Simulation summary

Q: What does r²SCAN+rVV10 give for a Si atom (in Cl3Si; bonded to 3 Cl, and to Al of the surface) of reacted SiCl4 (split into Cl3Si (on Al) and Cl (on Al)) on pristine Al(111) (areal coverage of 0.91 per square nanometer) (remark: other products may be lower)?
A: The smallest bond length d(Si–Cl) is 2.06 Å, the d_max(Si–Cl) is 2.19 Å, the length of the Si-Al bond to the substrate is 2.49 Å and the height above the topmost non-hydrogen atom of the adsorbate-free surface is 2.6 Å.

Q: What does rev-vdW-DF2 give for the surface reaction CH3NCH2* + O* ⟶ CH3NCH* + OH* on the Mo(111) slab (remark: not checked against measurements)?
A: The reaction energy with each species adsorbed separately is 0.50 eV.

Task: estimate the LAK ΔSCF on r²SCAN geometries result for an O atom (neighbours Zn at 2.00 Å (which has 4 O), In at 2.05 Å (5 O), In at 2.14 Å (5 O), Zn at 2.18 Å (4 O)) in low-density amorphous InGaZnO4 (5.24 g/cm³) (undefected host, quenched structure no. 8) (remark: not checked against measurements; a learned potential made the glass).
Answer: O 1s XPS binding energy shift vs. the mean over O atoms in the defect-free film -0.15 eV

Task: estimate the r²SCAN+rVV10 result for TiO2 in the rutile structure with Zr occupying 1 of the Ti sites in 8 formula units (monoclinic Cm-phase film, (110) orientation, biaxial strain of +2%) (remark: not checked against measurements; for one orientation of the dopants; its symmetry isn't settled).
Answer: fractional contribution of oxygen to the valence band edge 0.99 and fractional contribution of titanium to the conduction band edge 0.95

Q: What does transition-state theory on PBE0-D3(BJ) give for the gas-phase reaction Nb(NtBu)(NMe2)3 → Nb(NtBu)H(NMe2)2 + MeN=CH2 (remark: not checked against measurements; the saddle lies below the separated products)?
A: The log10 of the high-pressure-limit unimolecular rate constant k∞ in s⁻¹ at 200 °C is -7.8, the log10 of the high-pressure-limit unimolecular rate constant k∞ in s⁻¹ at 300 °C is -4.1 and the log10 of the high-pressure-limit unimolecular rate constant k∞ in s⁻¹ at 400 °C is -1.4.

Q: What does r²SCAN+rVV10 give for a single Rh adatom on β-Si3N4(0001) with 6.0 Si-H and 6.0 NH per nm² (surface reaction allowed) (remark: this method missed its lab check; it reacts with the surface, and a lower structure may well be missing)?
A: The atomic binding energy to the surface, referenced to the atom in vacuum (positive if bound) is 3.05 eV.

Q: What does r²SCAN+rVV10 give for the band of the O-H stretch of OH bonded to Si (2 modes per cell) at the reacting site before the step O-H* + SiMe3Cl → O-SiMe3* + HCl on a-SiO2 (4.1 OH/nm²) (simulation cell of 1.5 nm²) (remark: such values missed their lab check in r2SCAN+rVV10; one small patch, and a learned potential made the glass)?
A: The lower end of the band's harmonic frequency range is 3844 cm-1 and the harmonic vibrational frequency of the band's highest mode is 3850 cm-1.

Q: What does PBE0-D3(BJ)//ωB97X-D3(BJ) give for an intermediate of the gas-phase ligand exchange Ru(EtCp)2 + Al(CH3)3 → Ru(EtCp)(CH3) + Al(EtCp)(CH3)2 (singlet, with both the old and the new bonds) (remark: not checked against measurements)?
A: The enthalpy at 298 K with respect to the infinitely separated reactants is 117.5 kJ/mol.

Q: What does RPBE give for grain boundary diffusion of Fe along the Σ5 (210)[001] symmetric tilt grain boundary in fcc Cu (remark: the same calculation in r2SCAN missed its lab check)?
A: The migration energy of the Fe interstitial or interstitialcy along [001] is 0.66 eV.

Task: estimate the r²SCAN+rVV10 result for the reaction Si-O + HF → Si-F + H-O of one molecule with one Si-O bond in organosilicate glass (SiCOH) with one methyl group to three Si (modelled as Si30C10O55H30) (at one 1.63 Å bond picked for a low transition state, with the attacked Si bonded to 4 O, and the leaving O to 2 Si at an angle of 127° to the bond, in the product) (remark: the glass is a bond-switching model).
Answer: Si–O distance (attacked atom to leaving atom) 3.09 Å, distance of the molecule's fluorine atom from the attacked silicon atom 1.59 Å, distance between the attacking molecule's fluorine and the transferring hydrogen 2.55 Å and interatomic distance between the departing O and the migrating H 0.97 Å

Task: estimate the B2GP-PLYP-D3(BJ)//ωB97X-D3(BJ) result for the gas-phase ion-pair formation e⁻ + VO(OiPr) → V(OiPr)⁺ + O⁻ + e⁻ (remark: not checked against measurements).
Answer: Eth (thermochemical, 0 K) 11.52 eV

Task: estimate the DLPNO-CCSD(T)/CBS//B3LYP-D4 plus ωB97M-V/SMD solvation result for the process HF + SiH2(OH)(AsH2) → SiH2F(OH) + AsH3 in the aqueous phase (1 molar in pure water, molecules treated as undissociated, explicit solvent omitted) (remark: checked against only a few measurements; the continuum hydrates HF too weakly).
Answer: ΔG of reaction (25 °C) -113.5 kJ/mol

Task: estimate the LAK on r²SCAN geometries result for a Ga atom (neighbours O at 1.84, 1.84 and 1.90 Å; H at 1.55 Å; nearest metal Ga at 2.81 Å; 1.55 Å from the defect) at an O vacancy holding one H (charge 0; as H on metal; the missing O was bonded to 3 Ga; nearest metals Ga at 1.7 Å, Ga at 2.0 Å, Ga at 2.1 Å, Ga at 3.4 Å and Ga at 3.6 Å) in a-In–Ga–Zn–O with cation ratio In:Ga:Zn = 1:3:2 (remark: not checked against measurements; a learned potential made the glass; the isotropic part lacks core polarization; this form is never the stable one in HSE06).
Answer: ⁶⁹Ga isotropic hyperfine coupling constant 361 MHz, principal ⁶⁹Ga hyperfine coupling constant of smallest magnitude 345 MHz, ⁶⁹Ga HFC tensor principal value of intermediate magnitude 346 MHz and largest-magnitude ⁶⁹Ga A-tensor principal component 394 MHz

Task: estimate the transition-state theory on optB88-vdW//r²SCAN+rVV10 result for (1-ethyl-1,4-cyclohexadiene)(ethylbenzene)ruthenium adsorbed on a full inhibitor layer of (dimethylamino)trimethylsilane (bound by SiMe3(NMe2) → SiC5H14N* + ½ H2; 1.9 per nm²) on bare Ru(0001) surface (1.57 nm² supercell, gas pressure 10 Pa) (remark: not checked against measurements; with estimated vibrations).
Answer: log₁₀ of the equilibrium fractional surface coverage of the undissociated molecule at 250 °C, reactions excluded -9.4

Task: estimate the PBE0-D3(BJ)/SMD//B3LYP-D4 result for Hf-O bond breaking by H2O2(aq), without O-O scission, in HfO2 modeled as a Hf(OH)3-OHf(OH)3 cluster (3 added explicit waters, c(etchant) = 1 mol/L, via initial addition of the new group to the metal) (remark: this method missed its lab check; the change with temperature is unreliable; the metal has fewer neighbors than in many solids, so may react far more easily than its film; the metal may hold too few waters; ωB97M-V's barriers on metals are below measured ones; forms with a further bridge, which can be much lower, were left out).
Answer: per-bond log10 TST rate (rate in s⁻¹) for 1 M etchant at T = 80 °C 5.7

Q: What does transition-state theory on HSE06-D3(BJ)//r²SCAN+rVV10 give for the reaction O-H* + Mo(NMe2)4 → O-Mo(NMe2)3* + HNMe2 (Mo(NMe2)4 = tetrakis(dimethylamido)molybdenum) at a full inhibitor layer of acetylacetone (enol) (bound by Hacac + OH* → C5H7O2* + H2O; 3.6 per nm²) on amorphous Al2O3 with 7.2 OH per nm² (1.11 nm² cell, gas at 10 Pa) (remark: not checked against measurements; a surface atom is drawn up, over an unknown barrier; an unconfirmed saddle; one patch of a glass that a learned potential made; the slab has a lower form; with estimated vibrations)?
A: The log10 of net reaction events per site per second at 150 °C, disregarding competing reactions is -39.3, the log10 of net reaction events per site per second at 250 °C, disregarding competing reactions is -32.8 and the log10 of net reaction events per site per second at 350 °C, disregarding competing reactions is -28.4.

Task: estimate the HSE06 on r²SCAN geometries result for a Zn atom (bonded to 4 O; 2.07 Å from the defect) at an O vacancy (charge 0; the missing O was bonded to 1 In, 2 Ga and 1 Zn; nearest metals In at 1.7 Å, Ga at 2.0 Å, Zn at 2.1 Å, Ga at 2.2 Å and In at 3.7 Å) in a-In–Ga–Zn–O with cation ratio In:Ga:Zn = 3:1:2 (remark: such values missed their lab check; a learned potential made the glass; it may ionize in a larger cell).
Answer: ⁶⁷Zn NQCC (C_Q) -26.9 MHz

Q: What does LDA + Kubo-Greenwood on PBEsol geometries give for randomly placed C atoms on Si sites in cubic CoSi2 (Fm-3m, no. 225) (9% of Si sites, equivalent to 5.8 per 100 total lattice sites, no thermal vibrations, isotropic average) (remark: not checked against measurements; many defects may have changed form on relaxing; not fully relaxed)?
A: The residual electrical resistivity is 180 micro-ohm cm and the residual electrical resistivity normalized by defect concentration is 31 μΩ cm per % of sites.

Task: estimate the HSE06 + one-dimensional multiphonon theory result for a vacancy–hydrogen defect pair (v_{O}–H_{i}) in zincite (ZnO) (total magnetic moment 0 μB for q = +3 and 1 μB for q = +2, metastable configuration at q = +2) (remark: one charge is never the lowest (negative U); the pair isn't bound at some charges; from an extrapolated curve; near or past the s-wave limit, so it only shows fast capture; such values missed their lab check badly, and real capture can be far faster).
Answer: electron-capture cross section of the +3 charge state at 300 K, direct multiphonon process 1.9e-11 cm², electron-capture cross section of the +3 charge state at 150 K, direct multiphonon process 4.3e-11 cm², electron-capture cross section of the +3 charge state at 450 K, direct multiphonon process 1.1e-11 cm², Cn (300 K, direct multiphonon capture, defect charge q = +3 before capture) 0.00045 cm³/s and apparent activation energy for thermally activated electron capture, from σn(T) near 300 K, capture at charge +3 -0.03 eV

Q: What does r²SCAN+rVV10 give for the reaction AlCl* + F* + SiCl4(g) → AlCl2* + SiFCl3(g) at a top Al atom (originally bonded to 4 F and 2 O) on amorphous AlOF (in a rebuilt form of the surface, 1.39 nm² cell) (remark: not checked against measurements; a state may be metastable; one site of one small amorphous model)?
A: The reaction energy of the ligand uptake step is -0.08 eV.

Q: What does harmonic transition-state theory on optB88-vdW//rev-vdW-DF2 give for the reaction Ru(C6H6)(chd)* → Ru(C6H6)* + chd* on Al-terminated RuAl(100) (chd: 1,3-cyclohexadiene) (remark: the same calculation in rev-vdW-DF2 missed its lab check on barriers; a lower path, on which other bonds change too, may exist; a much lower path may exist; no saddle, and the path may rise further)?
A: The log₁₀ of the forward rate constant kf (s⁻¹) at 200 °C is -19.0, the log₁₀ of the forward rate constant kf (s⁻¹) at 300 °C is -13.5, the log₁₀ of the forward rate constant kf (s⁻¹) at 400 °C is -9.7, the log₁₀(k_−1/s⁻¹), reverse step, per site with θ = 1 for each reacting adsorbate, T = 300 °C is -37.8 and the log10 of the reactive uptake coefficient per gas-surface collision at T = 300 °C is -24.7.

Q: What does HSE06 hybrid DFT give for germanium substituting for carbon (GeC) in monoclinic B4C (Cm, no. 8) (2a site, 6-fold coordinated by B, average neighbour distance 1.74 Å, with elemental reservoirs) (remark: not checked against measurements)?
A: The E_form (EF at midgap) is 2.48 eV, the q minimizing the formation energy E_f(q) at EF = Eg/2 above the VBM is 0.00 e and the formation energy at the VBM for charge state 0 is 2.48 eV.

Task: estimate the r²SCAN+rVV10 result for the reaction O-H* + Hf(NMe2)4 → O-Hf(NMe2)3* + HNMe2 (Hf(NMe2)4 = tetrakis(dimethylamido)hafnium) at a full inhibitor layer of chlorotrimethylsilane (bound by SiMe3Cl + H* → SiC3H9* + HCl; 2.5 per nm²) on amorphous HfO2 with 6.7 OH per nm² (1.19 nm² cell) (remark: not checked against measurements; a surface atom is drawn up, over an unknown barrier; one patch of a glass that a learned potential made).
Answer: ΔE, separated reactants → adsorbed products -0.55 eV and ΔE_rxn (separated reactants → separated products) -0.04 eV

Task: estimate the ωB97M-V//ωB97X-D3(BJ) result for gaseous MoCl3(NCMe)2⁺ (cation of: bis(acetonitrile)trichloromolybdenum).
Answer: lowest-energy spin multiplicity 3

Q: What does optB88-vdW//rev-vdW-DF2 give for CH3C(CH)OH(ads) on CoAl(110) with Al/Co termination (remark: the same calculation in rev-vdW-DF2 missed its lab check)?
A: The E_form (ref. CH4(g), H2O(g), H2(g)) is 2.22 eV.

Q: What does r2SCAN meta-GGA give for an In atom (bonded to 5 O; 3.71 Å from the defect) at an O vacancy holding one H (charge +1; as H on metal; the missing O was bonded to 4 In; nearest metals In at 2.1 Å, In at 2.1 Å, In at 2.4 Å, In at 2.5 Å and In at 3.6 Å) in a-InZnO (In:Zn = 1:1) (remark: not checked against measurements; a learned potential made the glass; without the cell's charged background, about 0.2 eV higher per unit of positive charge; with the core hole its sign may differ)?
A: The initial-state In 1s core-level binding energy shift relative to the In average in the defect-free film is -0.12 eV and the initial-state contribution to the In 1s binding energy shift, referenced to the same atom with no defect present is 0.03 eV.

Task: estimate the r²SCAN+rVV10//rev-vdW-DF2 result for CH4* on Si-terminated IrSi(011) (setting with b < a < c) (remark: the same calculation in rev-vdW-DF2 missed its lab check on binding energies).
Answer: free energy of adsorption with harmonic vibrational contributions at 200 °C and 10 Pa 0.61 eV, free energy of adsorption with harmonic vibrational contributions at 300 °C and 10 Pa 0.76 eV and free energy of adsorption with harmonic vibrational contributions at 400 °C and 10 Pa 0.91 eV

Q: What does r2SCAN meta-GGA give for an O atom (bonded to 2 In and 2 Zn at 1.99 to 2.23 Å) (the higher in coupling of 2 such) in a-In–Ga–Zn–O with cation ratio In:Ga:Zn = 5:1:3 (undefected host, quenched structure no. 4) (remark: such values missed their lab check; a learned potential made the glass)?
A: The ¹⁷O quadrupolar coupling constant C_Q is 2.93 MHz and the electric-field-gradient (EFG) asymmetry η is 0.39.

Task: estimate the RPBE//rev-vdW-DF2 result for the reaction CH2C(CH2)N* → CH2CN* + CH2* on Ni/Si-terminated NiSi(111) (remark: the surface itself rearranges).
Answer: forward barrier Ea,fwd, referenced to the adsorbed reactant 2.02 eV

Q: What does transition-state theory on ωB97M-V//r²SCAN+rVV10 give for the reaction Si-H* + SiMe3(NMe2) → Si-NMe2* + SiHMe3 (SiMe3(NMe2) = (dimethylamino)trimethylsilane) on 2×1 reconstruction of the Si0.5Ge0.5 (100) surface terminated with one hydrogen per dimerized atom (1.22 nm² supercell, gas pressure 10 Pa) (remark: r2SCAN+rVV10 missed its lab check on sticking probabilities; one random arrangement of the alloy; with estimated vibrations)?
A: The log10 of net reaction events per site per second at 150 °C, disregarding competing reactions is -13.5, the log10 of net reaction events per site per second at 250 °C, disregarding competing reactions is -11.3, the log10 of net reaction events per site per second at 350 °C, disregarding competing reactions is -9.7 and the log10 of net reaction events per site per second at 450 °C, disregarding competing reactions is -8.6.

Task: estimate the r²SCAN ΔSCF on r²SCAN+rVV10 geometries result for an O atom (bonded to 3 W of the surface) of the adsorbed product of the step MoO2Cl2 → MoOCl2* + O* on pristine W(110) (areal coverage of 0.88 per square nanometer) (remark: its lab check passed, but had no case like this; the product may have lower forms).
Answer: O 1s XPS peak position on a Fermi-referenced binding-energy scale calibrated with one measured line 530.48 eV

Task: estimate the PBE0-D3(BJ)//ωB97X-D3(BJ) (ωB97X-V for some structures) result for the gas-phase oxidative addition Ru(C6H6) + CH3OH → RuH(C6H6)(CH3O) (remark: the same calculation in ωB97M-V missed its lab check on activation energies).
Answer: enthalpy of activation at 298 K (triplet pathway, from separated reactants) 26.5 kJ/mol